Computed values

crystal; symmetry; method; result
Ba5O4; I4/m; r2SCAN+rVV10; "absorption of a small sphere in water (400 to 700 nm) 7.3 μm²/μm³; absorption of a small sphere in water (700 to 1350 nm) 23 μm²/μm³"
indium(I) tetrafluoroborate; Pnma; r²SCAN; electron effective mass 0.78 m_e